With DFT (r2SCAN), we obtain for PbCdSr2Te4 (space group P2/m, #10) a lowest optical phonon frequency at Γ (imaginary shown as negative) of 31.18 cm^-1, a mean electronic dielectric constant ε∞ of 8.401 and an isotropically averaged refractive index n(λ → ∞) of 2.898.
Calculations on CdRb2F2Cl2 (space group I4/mmm, #139) (under an applied pressure of 4.5 GPa) with DFT (r2SCAN) yield a lowest optical phonon frequency at Γ (imaginary shown as negative) of 61.00 cm^-1, a mean electronic dielectric constant ε∞ of 2.644, an isotropically averaged refractive index n(λ → ∞) of 1.626 and a birefringence (ne − no) of 0.059.